LuZrCdTl5 (Pmmm)
functional: r²SCAN
net moment: 0.00 μB per atom

orthorhombic silicon diarsenide (Pbam)
functional: r2SCAN+rVV10
net moment: 0.00 μB per atom